First-principles data

When Ag4Cl (Cmcm) is calculated with r2SCAN, the ratio of the two largest principal plasma energies (smaller/larger) is 0.89, the solar absorptance of a flat surface is 40 %, the daylight transmittance at a film thickness of 10 nm is 35 %, the quasi-static Q_LSPR (−ε_1/ε_2) at 633 nm is 0.00, the reflectivity R(λ = 633 nm) is 65 % and the variation of reflectance R with polarisation at 633 nm is 18 points.
When tetragonal RbO2 (I4/mmm) is calculated with r2SCAN+rVV10, the ratio of the two largest principal plasma energies (smaller/larger) is 0.80, the solar absorptance of a flat surface is 95 %, the daylight transmittance at a film thickness of 10 nm is 99 %, the quasi-static Q_LSPR (−ε_1/ε_2) at 633 nm is 0.00 and the reflectivity R(λ = 633 nm) is 4 %.
We ran r2SCAN on cubic Mg2PdAg (Fm-3m) and found that its ratio of the two largest principal plasma energies (smaller/larger) is 1, its solar absorptance of a flat surface is 17 %, its daylight transmittance at a film thickness of 10 nm is 54 %, its quasi-static Q_LSPR (−ε_1/ε_2) at 633 nm is 4.31, its reflectivity R(λ = 633 nm) is 89 % and its variation of reflectance R with polarisation at 633 nm is 0 points.
We ran r2SCAN+rVV10 on cubic Na2PdSn (F-43m) and found that its ratio of the two largest principal plasma energies (smaller/larger) is 1, its solar absorptance of a flat surface is 31 %, its daylight transmittance at a film thickness of 10 nm is 74 %, its quasi-static Q_LSPR (−ε_1/ε_2) at 633 nm is 2.61, its reflectivity R(λ = 633 nm) is 78 % and its variation of reflectance R with polarisation at 633 nm is 0 points.
When tetragonal K2Na6PdGa (P4/nmm) is calculated with r2SCAN, the ratio of the two largest principal plasma energies (smaller/larger) is 1, the solar absorptance of a flat surface is 19 %, the daylight transmittance at a film thickness of 10 nm is 73 %, the quasi-static Q_LSPR (−ε_1/ε_2) at 633 nm is 2.70, the reflectivity R(λ = 633 nm) is 80 % and the variation of reflectance R with polarisation at 633 nm is 6 points.
We ran r2SCAN on SrTa4O8 (Cm) and found that its ratio of the two largest principal plasma energies (smaller/larger) is 0.93, its solar absorptance of a flat surface is 71 %, its daylight transmittance at a film thickness of 200 nm is 8 %, its quasi-static Q_LSPR (−ε_1/ε_2) at 555 nm is 0.00, its reflectivity R(λ = 555 nm) is 14 % and its variation of reflectance R with polarisation at 555 nm is 7 points.
When AlZrTe (P4/nmm) is calculated with r2SCAN, the ratio of the two largest principal plasma energies (smaller/larger) is 1, the solar absorptance of a flat surface is 52 %, the daylight transmittance at a film thickness of 10 nm is 35 %, the quasi-static Q_LSPR (−ε_1/ε_2) at 633 nm is 0.00, the reflectivity R(λ = 633 nm) is 38 % and the variation of reflectance R with polarisation at 633 nm is 2 points.
We ran r2SCAN on tetragonal Pd4S (P-421c) and found that its ratio of the two largest principal plasma energies (smaller/larger) is 1, its solar absorptance of a flat surface is 45 %, its daylight transmittance at a film thickness of 10 nm is 32 %, its quasi-static Q_LSPR (−ε_1/ε_2) at 633 nm is 0.01, its reflectivity R(λ = 633 nm) is 50 % and its variation of reflectance R with polarisation at 633 nm is 2 points.
When tetragonal Ba2Pd (I41/amd) is calculated with r2SCAN, the ratio of the two largest principal plasma energies (smaller/larger) is 0.88, the solar absorptance of a flat surface is 51 %, the daylight transmittance at a film thickness of 10 nm is 51 %, the quasi-static Q_LSPR (−ε_1/ε_2) at 633 nm is 0.41, the reflectivity R(λ = 633 nm) is 48 % and the variation of reflectance R with polarisation at 633 nm is 17 points.
We ran r2SCAN on tetragonal LaCu2Sn2 (P4/nmm) and found that its ratio of the two largest principal plasma energies (smaller/larger) is 1, its solar absorptance of a flat surface is 42 %, its daylight transmittance at a film thickness of 200 nm is 0.00 %, its quasi-static Q_LSPR (−ε_1/ε_2) at 555 nm is 0.02, its reflectivity R(λ = 555 nm) is 52 % and its variation of reflectance R with polarisation at 555 nm is 7 points.
When hexagonal Ta2Fe3Co (P63/mmc) is calculated with r2SCAN, the ratio of the two largest principal plasma energies (smaller/larger) is 0.88, the solar absorptance of a flat surface is 38 %, the daylight transmittance at a film thickness of 10 nm is 15 %, the quasi-static Q_LSPR (−ε_1/ε_2) at 633 nm is 0.00, the reflectivity R(λ = 633 nm) is 60 % and the variation of reflectance R with polarisation at 633 nm is 1 points.
We ran r2SCAN on Li3SrNiBi5 (P4/nmm) and found that its ratio of the two largest principal plasma energies (smaller/larger) is 1, its solar absorptance of a flat surface is 23 %, its daylight transmittance at a film thickness of 10 nm is 48 %, its quasi-static Q_LSPR (−ε_1/ε_2) at 633 nm is 2.16, its reflectivity R(λ = 633 nm) is 72 % and its variation of reflectance R with polarisation at 633 nm is 46 points.
When tetragonal SrCa4Ir (I4/m) is calculated with r2SCAN, the ratio of the two largest principal plasma energies (smaller/larger) is 0.87, the solar absorptance of a flat surface is 39 %, the daylight transmittance at a film thickness of 10 nm is 55 %, the quasi-static Q_LSPR (−ε_1/ε_2) at 633 nm is 0.92, the reflectivity R(λ = 633 nm) is 62 % and the variation of reflectance R with polarisation at 633 nm is 3 points.
We ran r2SCAN on rhombohedral CaNbN2 (R-3m) and found that its ratio of the two largest principal plasma energies (smaller/larger) is 1, its solar absorptance of a flat surface is 56 %, its daylight transmittance at a film thickness of 10 nm is 59 %, its quasi-static Q_LSPR (−ε_1/ε_2) at 633 nm is 0.00, its reflectivity R(λ = 633 nm) is 20 % and its variation of reflectance R with polarisation at 633 nm is 3 points.
When NaCl-type TbTe is calculated with r2SCAN+rVV10, the ratio of the two largest principal plasma energies (smaller/larger) is 1, the solar absorptance of a flat surface is 41 %, the daylight transmittance at a film thickness of 10 nm is 74 %, the quasi-static Q_LSPR (−ε_1/ε_2) at 633 nm is 0.74, the reflectivity R(λ = 633 nm) is 47 % and the variation of reflectance R with polarisation at 633 nm is 0 points.
We ran r2SCAN+rVV10 on PrNdTe2 (R3m) and found that its ratio of the two largest principal plasma energies (smaller/larger) is 1, its solar absorptance of a flat surface is 53 %, its quasi-static Q_LSPR (−ε_1/ε_2) at 800 nm is 0.95, its reflectivity R(λ = 800 nm) is 66 % and its variation of reflectance R with polarisation at 800 nm is 3 points.
When orthorhombic NbSe5 (Cmcm) is calculated with r2SCAN, the ratio of the two largest principal plasma energies (smaller/larger) is 0.86, the solar absorptance of a flat surface is 56 %, the daylight transmittance at a film thickness of 10 nm is 53 %, the quasi-static Q_LSPR (−ε_1/ε_2) at 633 nm is 0.00, the reflectivity R(λ = 633 nm) is 41 % and the variation of reflectance R with polarisation at 633 nm is 23 points.
We ran r2SCAN on monoclinic La4GaTe3 (P2/c) and found that its ratio of the two largest principal plasma energies (smaller/larger) is 0.95, its solar absorptance of a flat surface is 63 %, its daylight transmittance at a film thickness of 10 nm is 56 %, its quasi-static Q_LSPR (−ε_1/ε_2) at 633 nm is 0.00, its reflectivity R(λ = 633 nm) is 33 % and its variation of reflectance R with polarisation at 633 nm is 3 points.
When cubic Er3BiMgSe3 (Pm-3m) is calculated with r2SCAN+rVV10, the ratio of the two largest principal plasma energies (smaller/larger) is 1, the solar absorptance of a flat surface is 56 %, the daylight transmittance at a film thickness of 200 nm is 5 %, the quasi-static Q_LSPR (−ε_1/ε_2) at 555 nm is 0.00, the reflectivity R(λ = 555 nm) is 12 % and the variation of reflectance R with polarisation at 555 nm is 0 points.
We ran r2SCAN on hexagonal Rb2K4O (P-6m2) and found that its ratio of the two largest principal plasma energies (smaller/larger) is 1, its solar absorptance of a flat surface is 32 %, its daylight transmittance at a film thickness of 10 nm is 92 %, its quasi-static Q_LSPR (−ε_1/ε_2) at 633 nm is 1.93, its reflectivity R(λ = 633 nm) is 63 % and its variation of reflectance R with polarisation at 633 nm is 4 points.
We ran r2SCAN on cubic perovskite BaMoO3 (Pm-3m) and found that its ratio of the two largest principal plasma energies (smaller/larger) is 0.37, its solar absorptance of a flat surface is 51 %, its daylight transmittance at a film thickness of 10 nm is 75 %, its quasi-static Q_LSPR (−ε_1/ε_2) at 633 nm is 1.05, its reflectivity R(λ = 633 nm) is 61 % and its ⟨ε_2^inter⟩ (λ = 800–2500 nm) is 5.7.
When Y4CuGa12 (Im-3m) is calculated with r2SCAN, the ratio of the two largest principal plasma energies (smaller/larger) is 1, the solar absorptance of a flat surface is 29 %, the daylight transmittance at a film thickness of 10 nm is 13 %, the quasi-static Q_LSPR (−ε_1/ε_2) at 633 nm is 0.48, the reflectivity R(λ = 633 nm) is 71 % and the variation of reflectance R with polarisation at 633 nm is 0 points.
We ran r2SCAN on orthorhombic Ta2C (Pnnm) and found that its ratio of the two largest principal plasma energies (smaller/larger) is 1, its solar absorptance of a flat surface is 47 %, its daylight transmittance at a film thickness of 10 nm is 25 %, its quasi-static Q_LSPR (−ε_1/ε_2) at 633 nm is 0.00, its reflectivity R(λ = 633 nm) is 50 % and its variation of reflectance R with polarisation at 633 nm is 5 points.
When tetragonal K2In2BiAs (P4/nmm) is calculated with r2SCAN+rVV10, the ratio of the two largest principal plasma energies (smaller/larger) is 1, the solar absorptance of a flat surface is 57 %, the daylight transmittance at a film thickness of 10 nm is 39 %, the quasi-static Q_LSPR (−ε_1/ε_2) at 1550 nm is 2.57, the reflectivity R(λ = 1550 nm) is 66 % and the variation of reflectance R with polarisation at 1550 nm is 68 points.